According to DFT (r2SCAN), KIr2B2 (I4/mmm) has a mass per unit volume of 8.12 g/cm³, a cohesive energy (E_coh) of 5.83 eV atom⁻¹ and a Fermi-level density of states of 0.24 per eV per atom.
According to DFT (r2SCAN), InNb2Mo2O6 (P4/mbm) has a mass per unit volume of 6.90 g/cm³, a cohesive energy (E_coh) of 5.96 eV atom⁻¹ and a Fermi-level density of states of 0.309 per eV per atom.
At the r²SCAN+U level, SrMnOF4 (Imma) shows a mass per unit volume of 4.24 g/cm³.
At the r²SCAN+U level, MnPoO3 (Pnma) shows a mass per unit volume of 7.90 g/cm³ and an energy relative to the most stable decomposition products of 36 meV atom⁻¹.
According to DFT (r2SCAN), BeCN2 (Pna21) has a mass per unit volume of 3.32 g/cm³, an energy relative to the most stable decomposition products of 127 meV atom⁻¹ and a cohesive energy (E_coh) of 5.72 eV atom⁻¹.
According to hybrid DFT (HSE06), Li15Lu16AuO32 (Pmm2) has a mass per unit volume of 7.66 g/cm³ and an energy relative to the most stable decomposition products of 36 meV atom⁻¹.
According to r²SCAN+rVV10, LaSnSe (P4/nmm) has a mass per unit volume of 6.60 g/cm³, a cohesive energy (E_coh) of 5.03 eV atom⁻¹ and a Fermi-level density of states of 0.511 per eV per atom.
At the r²SCAN+D4 level, hexagonal La(OH)3 shows a mass per unit volume of 4.47 g/cm³ and an energy relative to the most stable decomposition products of -55 meV atom⁻¹. In experiments on it, the density is 4.45 g/cm³ (hexagonal).
According to DFT (r2SCAN), NaScGe2O6 (C2/c) has a mass per unit volume of 4.14 g/cm³, an energy relative to the most stable decomposition products of -29 meV atom⁻¹ and a cohesive energy (E_coh) of 5.42 eV atom⁻¹.
According to DFT (r2SCAN), UAu2 (P6/mmm) has a mass per unit volume of 16.73 g/cm³, an energy relative to the most stable decomposition products of -99 meV atom⁻¹, a cohesive energy (E_coh) of 4.59 eV atom⁻¹ and a Fermi-level density of states of 0.39 per eV per atom.
According to r²SCAN+U, double perovskite La2NiRuO6 has a mass per unit volume of 7.19 g/cm³ and an energy relative to the most stable decomposition products of -19 meV atom⁻¹.
At the r²SCAN+D4 level, 2H-MoSe2 shows a mass per unit volume of 6.68 g/cm³ and an energy relative to the most stable decomposition products of -238 meV atom⁻¹. When MoSe2 (P63/mmc) is measured, the density is 6.9 g/cm³.
According to r²SCAN+rVV10, PtI2 (R-3) has a mass per unit volume of 7.45 g/cm³ and a cohesive energy (E_coh) of 3.07 eV atom⁻¹. Measurements on PtI2 (P21/c) find a density of 7.65 g/cm³. Measurements on PtI2 (phase not stated) find a cohesive energy of 2.87 eV per atom (heats of formation).
According to r²SCAN+rVV10, Rb3Mo2Br9 (R3m) has a mass per unit volume of 4.48 g/cm³, an energy relative to the most stable decomposition products of 10 meV atom⁻¹ and a cohesive energy (E_coh) of 3.33 eV atom⁻¹.
At the DFT (r2SCAN) level, CeCoAl6 (P4/mmm) shows a mass per unit volume of 4.14 g/cm³, a cohesive energy (E_coh) of 4.13 eV atom⁻¹ and a Fermi-level density of states of 0.62 per eV per atom.
According to DFT (r2SCAN), LaLuSe2 (Fd-3m) has a mass per unit volume of 7.79 g/cm³, an energy relative to the most stable decomposition products of 7 meV atom⁻¹, a cohesive energy (E_coh) of 5.35 eV atom⁻¹ and a Fermi-level density of states of 0.52 per eV per atom.
At the r²SCAN+rVV10 level, TlReCl6 (P42/mmc) shows a mass per unit volume of 4.52 g/cm³, a cohesive energy (E_coh) of 3.26 eV atom⁻¹ and a Fermi-level density of states of 0.611 per eV per atom.
According to DFT (r2SCAN), SrCaAl (Pnma) has a mass per unit volume of 2.45 g/cm³, an energy relative to the most stable decomposition products of 48 meV atom⁻¹, a cohesive energy (E_coh) of 2.64 eV atom⁻¹ and a Fermi-level density of states of 0.73 per eV per atom.
According to DFT (r2SCAN), hexagonal Gd2O3 (P-3m1) has a mass per unit volume of 8.48 g/cm³, an energy relative to the most stable decomposition products of 30 meV atom⁻¹ and a cohesive energy (E_coh) of 7.00 eV atom⁻¹. In experiments on Gd2O3 (phase not stated), the density is 7.41 g/cm³ (theoretical density).
At the r²SCAN+U level, ErVO3 (Pnma) shows a mass per unit volume of 8.05 g/cm³ and an energy relative to the most stable decomposition products of -37 meV atom⁻¹.
At the r²SCAN+rVV10 level, Tl2BrCl (Pmn21) shows a mass per unit volume of 6.99 g/cm³, an energy relative to the most stable decomposition products of 17 meV atom⁻¹ and a cohesive energy (E_coh) of 2.94 eV atom⁻¹.
At the r²SCAN+rVV10 level, LiYSiSe4 (P21) shows a mass per unit volume of 4.26 g/cm³, an energy relative to the most stable decomposition products of 23 meV atom⁻¹ and a cohesive energy (E_coh) of 4.40 eV atom⁻¹.
At the r²SCAN+rVV10 level, LaI3 (R-3) shows a mass per unit volume of 4.55 g/cm³ and a cohesive energy (E_coh) of 3.85 eV atom⁻¹. In experiments on LaI3 (Cmcm), the cohesive energy is 3.67 eV per atom (heats of formation). In experiments on LaI3 (orthorhombic, Cmcm), the density is 5.6 g/cm³ (298 K).
At the DFT (r2SCAN) level, V3GeC (Cmcm) shows a mass per unit volume of 6.63 g/cm³, an energy relative to the most stable decomposition products of -3 meV atom⁻¹, a cohesive energy (E_coh) of 5.64 eV atom⁻¹ and a Fermi-level density of states of 0.55 per eV per atom.
At the DFT (r2SCAN) level, CaYbZn2In2 (P-3m1) shows a mass per unit volume of 6.79 g/cm³, an energy relative to the most stable decomposition products of 15 meV atom⁻¹, a cohesive energy (E_coh) of 2.45 eV atom⁻¹ and a Fermi-level density of states of 0.48 per eV per atom.
According to DFT-PBE, CaCo2Ge2 (I4/mmm) has a mass per unit volume of 6.15 g/cm³, an energy relative to the most stable decomposition products of -52 meV atom⁻¹, a cohesive energy (E_coh) of 4.35 eV atom⁻¹ and a Fermi-level density of states of 0.42 per eV per atom.
According to DFT (r2SCAN), LiScAl2O5 (Cmcm) has a mass per unit volume of 3.96 g/cm³, an energy relative to the most stable decomposition products of 81 meV atom⁻¹ and a cohesive energy (E_coh) of 6.24 eV atom⁻¹.
At the DFT-PBE level, GaAlN2 (Pna21) shows a mass per unit volume of 4.63 g/cm³, an energy relative to the most stable decomposition products of 0 meV atom⁻¹ and a cohesive energy (E_coh) of 5.06 eV atom⁻¹.
According to r²SCAN+U, MnSn2O6 (P-421m) has a mass per unit volume of 6.43 g/cm³ and an energy relative to the most stable decomposition products of 44 meV atom⁻¹.
According to DFT-PBE, Ta5RuB4 (Pmm2) has a mass per unit volume of 14.14 g/cm³, an energy relative to the most stable decomposition products of 33 meV atom⁻¹, a cohesive energy (E_coh) of 7.93 eV atom⁻¹ and a Fermi-level density of states of 0.60 per eV per atom.
According to DFT-PBE, Sc2Fe4Co7 (R-3m) has a mass per unit volume of 7.36 g/cm³, an energy relative to the most stable decomposition products of 90 meV atom⁻¹, a cohesive energy (E_coh) of 4.96 eV atom⁻¹ and a Fermi-level density of states of 0.94 per eV per atom.
According to DFT-PBE, tetragonal zircon BiVO4 has a mass per unit volume of 6.07 g/cm³, an energy relative to the most stable decomposition products of -66 meV atom⁻¹ and a cohesive energy (E_coh) of 5.38 eV atom⁻¹. Experiment gives it a density of 6.25 g/cm³ (dreyerite, X-ray).